Simulation summary

DFT-HSE06 gives hexagonal GeAt₂ (space group No. 186) a calculated smallest direct gap of 1.825 eV. rev-vdW-DF2 predicts that tetragonal Ag₂Bi₂ZrO₄Se₂ (space group No. 139) has a formation energy of -1.46 eV per atom. DFT-HSE06 predicts that rhombohedral InAl₃Sb₂As₂ (space group No. 160) has a calculated smallest direct gap of 0.361 eV. PBEsol+SOC gives hexagonal TiIrSi (space group No. 189) a density of states within about 0.2 eV of the Fermi level of 0.687 states/eV per atom. DFT-PBEsol predicts that orthorhombic CsPbI₃ (cesium lead triiodide) (space group No. 63) (lattice fixed to that of TlPbI₃) has a mean electron effective mass of 0.41 electron masses. DFT-r2SCAN predicts that Ba2Cd2AsSbF2 (space group P4mm) has a mean electron effective mass of 0.22 electron masses. DFT-HSE06 gives monoclinic CrMn₂I₆ (space group No. 12) ((001) biaxial strain, ε = -0.5%) a net magnetic moment of 1.56 μB per atom. HISS gives orthorhombic PuSn₂ (space group No. 65) a density of states within about 0.4 eV of the Fermi level of 0.582 states/eV per atom and a largest spin moment on one atom of 5.027 μB.